compound & symmetry & case & functional & remark & result \\
\hline
gamma-titanium aluminide & P4/mmm & Fe at the Al position, 12.5% Fe-doped & PBEsol+DMFT & - & largest long-lived d-shell local moment in the paramagnetic state 0.909 μB; max. instantaneous d moment 2.027 μB \\
FeGa3Mg2 & P63/mmc & - & DFT-r2SCAN & doubtful & shear modulus (VRH average) 33.58 GPa; Young's modulus (Voigt–Reuss–Hill average) 87.68 GPa; elastic stiffness constant C11 120.5 GPa; elastic stiffness constant C12 61.57 GPa; elastic stiffness constant C13 52.16 GPa; elastic stiffness constant C33 106.5 GPa \\
ordered WS0.25Te1.75 & P3m1 & neutral S-on-Te antisite (site 1 of 7), 36-atom supercell, referenced to the pure elements & DFT-HSE06 & doubtful: it includes the strain energy of another functional's geometry & defect formation enthalpy ΔH_f -1.02 eV \\
Cu2NiSn4(010) surface & C2/m & film 8.2 angstroms in thickness & r2SCAN+rVV10 & - & workfunction 4.62 eV \\
SrPtCuAs2 & P4/nmm & (100) surface, 4.3 Å film & N12 & doubtful & density of electronic states g(E) within roughly 0.2 eV on either side of the Fermi level 0.386 states/eV per atom \\
AlMnNiRu(110) surface & F-43m & film 6.2 angstroms in thickness & DFT-PBEsol & - & E_surf 2.30 J/m2 \\
GaNi7P2(100) surface & I4/mmm & film 7.2 angstroms in thickness & r2SCAN+rVV10 & - & density of electronic states g(E) within roughly 0.2 eV on either side of the Fermi level 0.603 states/eV per atom \\
In5GaP4Sb2 & Pm & Al substituting for In (site 1 of 5), 1 in 10 & DFT-r2SCAN & - & a-axis length 7.374 angstrom; b-axis length 4.249 angstrom; length of lattice vector c 10.41 angstrom; average distance from the dopant site to its 4 nearest neighbors 2.443 angstrom; ΔV_atom/V_atom -1.911 % \\